First-principles data

We ran optB88-vdW//rev-vdW-DF2 on the reaction CH3C* + O* → CH2C* + OH* on Mo(321) (remark: not checked against measurements) and found that its surface reaction energy ΔE, each adsorbate in its own cell is 0.25 eV. When the reaction Ru(CH3C(CH2)CC(CH2)CH3)(EtCp)* → Ru(EtCp)* + CH3C(CH2)CC(CH2)CH3* on Ru(10-11) is calculated with r2SCAN+rVV10//rev-vdW-DF2 (remark: this method puts whole depositions too far uphill), the surface reaction energy ΔE, each adsorbate in its own cell is -0.77 eV. When the reaction Ru(PhEt)(Et-chd) → Ru(PhEt)* + Et-chd (Ru(PhEt)(Et-chd) = (1-ethyl-1,4-cyclohexadiene)(ethylbenzene)ruthenium) at a full inhibitor layer of (dimethylamino)trimethylsilane (bound by SiMe3(NMe2) + H* → SiC3H9* + C2H7N; 2.8 per nm²) on amorphous SiO2 surface with an OH density of 4.1 nm⁻² (1.45 nm² cell) is calculated with HSE06-D3(BJ)//r2SCAN+rVV10 (remark: not checked against measurements; one patch of a glass that a learned potential made; other bonds change too; the slab has a lower form), the overall reaction energy, separated reactants to separated products is 1.65 eV. We ran rev-vdW-DF2//r2SCAN+rVV10 on the reaction Si-H* + HfI4 → Si-HfI3* + HI on Si(100)-(2×1), with one H on each dimer atom (1.18 nm² cell) (remark: not checked against measurements) and found that its E(adsorbed products) − E(separated reactants) is 0.88 eV, its overall reaction energy, separated reactants to separated products is 1.17 eV and its desorption energy E_des of the gas-phase product is 0.30 eV. When the decomposition of an adsorbed C6 chain to adsorbed CCCCC and a carbon adatom on the (111) surface of rhodium (chain-C6: a chain of bare carbon atoms) is calculated with optB88-vdW//rev-vdW-DF2 (remark: not checked against measurements), the surface reaction energy ΔE, each adsorbate in its own cell is -0.08 eV. We ran optB88-vdW//rev-vdW-DF2 on the elementary step CH* → C* + H* on NiAl(110) (Al/Ni-terminated) (remark: not checked against measurements) and found that its surface reaction energy ΔE, each adsorbate in its own cell is 0.32 eV. We ran RPBE//rev-vdW-DF2 on CH2C* → CH2* + C* on the Mo/N-terminated β-Mo2N(001) surface (remark: not checked against measurements) and found that its surface reaction energy ΔE, each adsorbate in its own cell is 0.02 eV. When the reaction Ru(tmm)(CO)3 → C7H5O3Ru* + H* (by C-H scission; Ru(tmm)(CO)3 = tricarbonyl(trimethylenemethane)ruthenium) at a full inhibitor layer of trimethoxy(propyl)silane (bound by Si(nPr)(OMe)3 → SiC6H15O3* + ½ H2; 1.8 per nm²) on bare Pt(111) surface (1.67 nm² cell) is calculated with r2SCAN+rVV10 (remark: not checked against measurements), the E(adsorbed products) − E(separated reactants) is 0.07 eV. When the reaction Ti(Cp)* → Ti* + (Cp)* on Si-terminated C49-TiSi2(021) (axes a < c < b) is calculated with optB88-vdW//rev-vdW-DF2 (remark: this method puts whole depositions too far uphill), the surface reaction energy ΔE, each adsorbate in its own cell is 1.97 eV. When the reaction Ir(MeCp)(cod)* + O* → Ir(cyclo[C(CH2)CHCHCHCH])(cod)* + OH* on Ir(211) (cod: 1,5-cyclooctadiene) is calculated with r2SCAN+rVV10//rev-vdW-DF2 (remark: this method puts whole depositions too far uphill), the surface reaction energy ΔE, each adsorbate in its own cell is -0.89 eV. We ran RPBE//rev-vdW-DF2 on CHOH_ads → COH_ads + H_ads on aluminum-terminated Al3Ta(110) (remark: not checked against measurements) and found that its surface reaction energy ΔE, each adsorbate in its own cell is 0.63 eV. We ran r2SCAN+rVV10//rev-vdW-DF2 on RhF6* + AlCl2* → RhF5* + AlCl2F* on RhAl(110) (Al/Rh termination) (remark: this method puts whole depositions too far uphill) and found that its surface reaction energy ΔE, each adsorbate in its own cell is -4.23 eV. We ran r2SCAN+rVV10//rev-vdW-DF2 on the bond scission of adsorbed SiClN(CH3)2 that gives N(CH3)2* and SiCl* on the Si-terminated (111) surface of CoSi2 (remark: not checked against measurements) and found that its surface reaction energy ΔE, each adsorbate in its own cell is -0.16 eV. We ran optB88-vdW//rev-vdW-DF2 on the bond scission of adsorbed RuCl(CO)3 that gives RuCl(CO)2* and CO* on the Al-terminated (100) surface of RuAl (remark: this method puts whole depositions too far uphill) and found that its surface reaction energy ΔE, each adsorbate in its own cell is -0.11 eV. When Al(CH3)Cl2(a) → AlCl2(a) + CH3(a) on the tungsten (110) surface is calculated with RPBE//rev-vdW-DF2 (remark: this method puts whole depositions too far uphill; a pose with a barely broken bond is lower), the surface reaction energy ΔE, each adsorbate in its own cell is 0.19 eV. When the reaction Mo(CO)6 → MoC6O6(NH2)* (in which the surface's Si-N bond parts, with what it took from the surface in brackets) at a full inhibitor layer of trichloro(propyl)silane (bound by Si(nPr)Cl3 + H* → SiC3H7Cl2* + HCl; 2.6 per nm²) on non-crystalline Si3N4 with 4.3 surface NH2 and 4.3 surface NH per square nanometer (1.16 nm² cell) is calculated with r2SCAN+rVV10 (remark: not checked against measurements; its edge-sharing tetrahedra may be unusually reactive; one patch of a glass that a learned potential made; the slab has a lower form), the E(adsorbed products) − E(separated reactants) is 1.28 eV.